DFT results

the reaction Mo((CH3)3CN)2(N(CH3)2)2* → Mo((CH3)3CN)(N(CH3)2)2* + (CH3)3CN* on Mo(321) / rev-vdW-DF2 (remark: this method puts whole depositions too far uphill) / surface reaction energy ΔE, each adsorbate in its own cell: -2.11 eV
the reaction CH2OH* → CH2* + OH* on Ru(10-15) / r²SCAN+rVV10//rev-vdW-DF2 (remark: not checked against measurements) / surface reaction energy ΔE, each adsorbate in its own cell: -1.16 eV